Calculated properties

| Crystal | Case | Functional | Remark | Result |
|---|---|---|---|---|
| amorphous Si3N4, surface groups: 4.3 NH2/nm² + 4.3 NH/nm² | reaction N-H* + Ru(EtCp)2 → N-Ru(EtCp)* + EtCpH (Ru(EtCp)2 = bis(ethylcyclopentadienyl)ruthenium), 1.16 nm² cell, gas at 10 Pa | transition-state theory on optB88-vdW//r2SCAN+rVV10 | r2SCAN+rVV10 missed its lab check on sticking probabilities; a higher saddle may lie on the way; a lower path may exist; crowded by its periodic images; its edge-sharing tetrahedra may be unusually reactive; one patch of a glass that a learned potential made; the slab has a lower form | Arrhenius activation energy of the surface reaction starting from the adsorbed state at 250 °C 2.24 eV; log10 of the rate constant from the adsorbed state in s⁻¹ at 250 °C -9.3 |
| YF3(010) | reaction Y* + 3 F* + 2 HNMe2(g) → Y vacancy + YF(NMe2)2(g) + 2 HF(g) at a top Y atom (originally bonded to 8 F), 1.66 nm² cell | r2SCAN+rVV10 | this method missed its lab check on which materials etch | energy change of the overall reaction per etched atom 9.42 eV |
| gaseous Ir(acnac)3 | acnac: 4-methylamino-3-penten-2-onato | ωB97M-V//PBE0-D3(BJ) | - | multiplicity of the most stable spin state 1 |
| low-density a-InGaZnO4 (ρ = 5.53 g/cm³) | In atom (bonded to 5 O; 3.23 Å from the defect) at interstitial H (charge +1; as a hydroxyl; nearest metals Ga at 2.3 Å, In at 2.8 Å, In at 2.9 Å, In at 3.2 Å and In at 3.3 Å) | HSE06 on r2SCAN geometries | such values missed their lab check, which had only other elements; a learned potential made the glass; the sign means little, as η is near 1 | C_Q (e²qQ/h) of ¹¹⁵In 174 MHz |